SevenNet-l3i5 (machine-learned potential) run on tetragonal Ni₃AgAl₄ intermetallic in P4/mmm, #123, (110) facet, thickness t = 8.1 Å finished: E_surf = 1.3 J/m²